Calculated properties

Q: What does r²SCAN+rVV10 give for Li4Pm2TlIn (space group P4/mmm, tetragonal)?
A: The ΔHf is -0.37 eV/atom.

Task: estimate the DFT (r2SCAN) result for Ga2Ge (space group Pmma, orthorhombic).
Answer: ΔHf 0.17 eV/atom

Q: What does DFT (r2SCAN) give for Gd2IrO5 (space group P4/ncc)?
A: The ΔHf is -2.66 eV/atom.

Q: What does r²SCAN+U give for KBaLaTi2ReO9 (space group P3m1, trigonal)?
A: The ΔHf is -3.01 eV/atom.

Task: estimate the DFT (r2SCAN) result for Cu2TaAl (space group C2/m, monoclinic).
Answer: ΔHf -0.18 eV/atom

Q: What does hybrid DFT (HSE06) give for MgAl6As4Te4 (space group F-43m)?
A: The ΔHf is -0.60 eV/atom.

Task: estimate the r²SCAN+U result for CaSmNiFeO6 (space group R3, rhombohedral).
Answer: ΔHf -2.34 eV/atom

Q: What does r²SCAN+rVV10 give for Y2ScNi2Bi5 (space group R-3m, rhombohedral)?
A: The ΔHf is -0.53 eV/atom.

Q: What does r²SCAN+rVV10 give for Si3S4 (space group I-4m2)?
A: The ΔHf is -0.54 eV/atom.

Task: estimate the r²SCAN+rVV10 result for SbTe3 (space group C2, monoclinic).
Answer: ΔHf -0.05 eV/atom

Task: estimate the DFT (PBEsol) result for CoPd7As2 (space group I4/mmm).
Answer: ΔHf -0.21 eV/atom

Task: estimate the DFT (r2SCAN) result for RhPd2 (space group I4/mmm, tetragonal).
Answer: ΔHf 0.01 eV/atom